Computed values

| crystal | space group | case | method | remark | result |
|---|---|---|---|---|---|
| C32H16O6 | P21/c | at 2 GPa | HSE06+D3(BJ) | - | lowest optical phonon at the zone centre (negative if imaginary) 23.44 cm⁻¹ |
| orthorhombic HfCuPb | Pnma | - | PET-OMat-S (machine-learned potential) | - | formation energy 0.07 eV per atom |
| Ga4NP2As | Pmm2 | - | hybrid DFT (HSE06) | - | formation energy -0.32 eV per atom |
| triclinic GaBrF | P-1 | - | HSE06+D3(BJ) | - | calculated smallest direct gap 3.740 eV |
| trigonal Ni3AgCu4In4 | P3m1 | - | DFT (r2SCAN) | doubtful: it includes the strain energy of another functional's geometry | formation energy 0.04 eV per atom |
| monoclinic Pb2Hg2SeTe3 | Cm | - | DFT (r2SCAN) | - | calculated smallest direct gap 0.363 eV |
| cubic SnO2 | Fm-3m | on the lattice of PbO2 | r2SCAN+D3(BJ) | - | density of states within about 0.2 eV of the Fermi level 0.264 states/eV per atom; mean Fermi velocity 1.549 10⁵ m/s |
| trigonal SrMnWO6 | P312 | - | r2SCAN+rVV10 | - | hole mass (harmonic mean over directions) 1.828 m_e; largest spin moment on one atom 2.637 μB |